GeSi3C3Sn [P3m1, #156] by PET-OMat-S (machine-learned potential) -> lowest Γ-point phonon frequency excluding acoustic modes (imaginary reported as negative) 83.81 cm⁻¹
PdAg2 (100) [C2/m, #12], 9.2 Å thin film by GGA-PBE (remark: doubtful: it includes the strain energy of another functional's geometry) -> E_surf 1.01 J m-2